Calculated properties

Q: What does GFN1-xTB (tight binding) give for B₂PN (P-4m2, tetragonal)?
A: The energy of mixing from BN and BP in the F-43m structure is 475.1 meV/atom.